Calculated properties

## InAlGa3BP6 (Cm)
HSE results
V/N: 19.6 A^3/atom

## LaCu₄Al (Cmmm, #65)
GGA-PBEsol results
V/N: 15.9 A^3/atom